Computed values

At the r2SCAN+rVV10 level, HgAuTe2 in R-3m shows a relative total energy ΔE of the chalcopyrite structure of 28 meV per atom.

According to DFT (r2SCAN), RbPaN2 in R-3m has a relative total energy ΔE of the chalcopyrite structure of 311 meV per atom.